Calculated properties

Calculations on BuSH adsorbed on bare β-Mo2N(001) (coverage 0.69 per nm², intact) with r2SCAN+rVV10 (remark: the surface is metastable, as it has a lower form; at best metastable, as a reacted form is lower in r2SCAN+rVV10) yield a shortest bond from adsorbate S to surface Mo of 2.51 Å, a largest change in S-C bond length on adsorption of 0.024 Å and a largest change in C-H bond length on adsorption of 0.013 Å.

Calculations on MeSH adsorbed on bare Mo(110) (coverage 0.89 per nm², intact) with rev-vdW-DF2 (remark: at best metastable, as a reacted form is lower in r2SCAN+rVV10) yield a shortest bond from adsorbate S to surface Mo of 2.44 Å.